Computed values

crystal  space group  system  theory  remark  result
Al5 cluster adsorbed on monolayer WS₂  -  most stable flat-lying geometry  r²SCAN+rVV10  -  shortest Al-Al internuclear distance in the cluster 2.60 Å; minimum distance to surface S atoms 2.41 Å; net atomic charge summed over the cluster, Bader method 1.41 e; net spin magnetization of the cluster by Hirshfeld partitioning 0.4 μ_B; adhesion energy from a single-point free-cluster reference at the supported geometry (positive if bound) 1.55 eV
gas-phase reaction CHCCHCCHCHO → CHCCCCHCHO + H  -  -  a collision-limit estimate on r²SCAN-D4//PBE0-D3(BJ) with Lindemann falloff  not checked against measurements  upper-limit log10 k (k in s⁻¹) at 300 °C with 100 Pa of N₂ as bath gas -11.1
the reaction Al(C2H5)2I* → Al(C2H5)I* + C2H5* on Al/Sc-terminated Al3Sc(111)  -  -  r²SCAN+rVV10//rev-vdW-DF2  the same calculation in rev-vdW-DF2 missed its lab check  TS energy vs. gas-phase reactant -1.37 eV
gas-phase cleavage of the parent ion IrHF⁺ into the fragment ion IrH⁺ and atomic F  -  -  ωB97M-V//ωB97X-D3(BJ)  not checked against measurements  energy of dissociation at 0 K 3.42 eV
interstitial H near the interface of SiO2 on Si(001) under 1.5% biaxial compression  -  0.5 Å into the amorphous SiO2 from interface 1, bonded to 1 Si at charge +1, bonded to 1 Si at charge -1, Fermi level at the VBM of Si, against H2 molecules  hybrid DFT (HSE06)  one site in one model; not checked against measurements  E^f (q = +1) -0.61 eV
wurtzite CoO(0001) with 5.7 bridging OH per nm² (a model of cobalt's native oxide) versus amorphous SiO2 with 4.1 OH per nm²  -  initial uptake of tetrakis(ethylmethylamido)hafnium with no inhibitor, p_precursor = 10 Pa  transition-state theory on HSE06-D3(BJ)//r²SCAN+rVV10 (no better than guessing on published processes)  r2SCAN+rVV10 missed its lab check on sticking probabilities; first steps on ideal surfaces, not a film's selectivity; one patch of a glass that a learned potential made; the slab has a lower form; this approach missed its lab check on selectivity; uptake on SiO2 may be too high  log₁₀ of the uptake-rate ratio of oxidized Co to SiO₂ at 150 °C 0.0; log₁₀ of the uptake-rate ratio of oxidized Co to SiO₂ at 250 °C 0.0; log₁₀ of the uptake-rate ratio of oxidized Co to SiO₂ at 350 °C 0.0
process e⁻ + CH₂FCN → CH₂F + CN⁻ (dissociative attachment, gas phase)  -  parent molecule: fluoroacetonitrile  ωB97M-V//ωB97X-D3(BJ)  not checked against measurements  thermodynamic threshold (T = 0 K) 1.03 eV
cubic AlSc  Pm3̄m, cubic  interstitial O atom (Oᵢ), in 1 bar H₂O + 1 bar H₂, provided no compound precipitates  DFT (r2SCAN)  not checked against measurements; beyond the dilute limit, so only a formal value  log₁₀ c_eq (dissolved O atoms per host atom, T = 100 °C) 33.7; log₁₀ c_eq (dissolved O atoms per host atom, T = 400 °C) 17.9; log₁₀ c_eq (dissolved O atoms per host atom, T = 800 °C) 10.7
gas-phase dissociative electron attachment e⁻ + La(vinyl)Cl2 → La(vinyl)Cl + Cl⁻  -  -  r²SCAN-D4//ωB97X-D3(BJ)  not checked against measurements  thermodynamic threshold (T = 0 K) 1.75 eV
Ir_2 cluster on the clean α-MoO₃(010) surface  -  minimum-energy configuration found, non-reacted with the surface  r²SCAN+rVV10  this method missed its lab check  E_b = [n E_adatom/slab − E_cluster/slab − (n − 1) E_slab]/n 0.31 eV; detachment energy of one atom to an isolated adatom 0.62 eV; formation energy per atom relative to the bulk metal 2.97 eV; average binding energy per atom of the supported cluster, free-atom reference (positive = bound) 4.61 eV
the reaction CH3N* → CH3* + N* on Si-terminated TiSi(210) (axes b < c < a)  -  -  r²SCAN+rVV10//rev-vdW-DF2  not checked against measurements  ΔE of reaction with adsorbates at infinite separation 0.12 eV
Si₀.₇₅Ge₀.₂₅ (001) 2x1, clean, fully strained to Si, in-plane strain −1.0%  -  reaction SiH2Cl2(g) → SiHCl2* + H* (dissociative adsorption) at the two atoms of one dimer (bare Si and bare Si), 2.36 nm² surface cell  transition-state theory on rev-vdW-DF2//r²SCAN+rVV10  r2SCAN+rVV10 missed its lab check on barriers; one random arrangement of the alloy  base-10 logarithm of the per-site rate (s⁻¹, per free site) of barrier crossing from the gas at 1 Torr and 400 °C 1.1; base-10 logarithm of the per-site rate (s⁻¹, per free site) of barrier crossing from the gas at 1 Torr and 600 °C 1.3; base-10 logarithm of the per-site rate (s⁻¹, per free site) of barrier crossing from the gas at 1 Torr and 800 °C 1.4; base-10 logarithm of the per-site rate (s⁻¹, per free site) of barrier crossing from the gas at 1 Torr and 1000 °C 1.5; log10 of the rate constant in s⁻¹ from the adsorbed state at 400 °C 9.6; log10 of the rate constant in s⁻¹ from the adsorbed state at 600 °C 10.2
clean (101̄0) facet of wurtzite-structure ZnO  -  ligand transfer O* + CCl4 → O-CCl3* + Cl*, which hands Cl to a top Zn atom (originally bonded to 3 O), 1.34 nm² surface cell  r²SCAN+rVV10  not checked against measurements  adsorption energy of the reactant in the initial state, negative when bound -0.82 eV
β-Si3N4(0001) with 6.0 F and 6.0 NH per nm², after replacing 2.0 N per nm² by 3 F each  -  removal of one surface atom as SiF4(g), 1.50 nm² cell  RPBE//r²SCAN+rVV10  not checked against measurements; a rebuilt layer, which a real surface needn't reach; an upper bound  removal energy of the most easily removed site found, with surface species providing any ligands 2.80 eV
amorphous SiO₂ with one OH group per six Si atoms (Si₃₆O₇₅H₆ model)  -  reaction Si-OH + H2O → Si-OH + H2O of one molecule with one Si-OH bond, r(Si–O) = 1.62 Å, θ(Si–O–H) = 114°, one bond selected for low E_TS, attacked Si CN = 4 (O), leaving O CN = 1 (H) + 1 (Si)  rev-vdW-DF2 on r²SCAN+rVV10 geometries  not checked against measurements; the glass is a bond-switching model  ΔE(free molecule + empty glass → pre-reaction complex) -0.81 eV
isolated neutral S–V diatomic system  -  positive sign corresponds to δ+ on V, lowest electronic state obtained  scalar-relativistic r²SCAN  -  permanent dipole moment (PDM) at R = 1.8 Å 3.95 D